Calculated properties

Compound & Symmetry & System & Method & Remark & Result \\
\hline
pyrite-type lead(IV) oxide(001) surface & - & 8.1 Å slab & DFT (LDA) & doubtful: it includes the strain energy of another functional's geometry & surface energy σ 1.41 J/m^2 \\
ordered Mg$_{0.5}$Zn$_{0.5}$Se & Pmc2$_1$ & As$_\text{Se}$ (site 2 of 2), 1 of 16 replaced & DFT-r2SCAN & - & total spin magnetic moment of the cell 1 μ_B; highest spin magnetic moment among all atomic sites 0.364 μ_B \\
Sr4Cu2Al3 & C2/m & (010) surface, 8.0 Å film & DFT-HSE06 & - & near-Fermi-level density of states (DOS, window half-width ≈ 0.2 eV) 0.517 states/eV per atom \\
Y$_5$CuTe$_4$ (yttrium copper telluride) & I4/m & (110) slab, 20.1 Å slab & DFT (LDA) & doubtful: the average over energy may be far from the value at the Fermi level itself, and can even change the other way & near-Fermi-level density of states (DOS, window half-width ≈ 0.2 eV) 0.505 states/eV per atom \\
InNH$_5$OF$_4$ & P$\bar{1}$ & - & DFT-r2SCAN & doubtful & a-axis lattice constant 5.753 Å; lattice parameter b 6.190 Å \\
ZrPd12Bi3 & P4/mmm & neutral Pd vacancy (site 1 of 5), 32-atom cell & DFT-HSE06 & - & near-Fermi-level density of states (DOS, window half-width ≈ 0.4 eV) 0.432 states/eV per atom \\
BiMnSe$_3$ (bismuth manganese selenide) & P2$_1$/m & (010) slab, 7.3 Å slab & MS1 & - & near-Fermi-level density of states (DOS, window half-width ≈ 0.2 eV) 0.203 states/eV per atom; DOS spin polarization near E$_F$ 20.74 %; highest spin magnetic moment among all atomic sites 3.608 μ_B \\
nickel perrhenate & P$\bar{3}$m1 & - & DFT-HSE06 & doubtful: it includes the strain energy of another functional's geometry & formation energy from the elements -1.48 eV/atom \\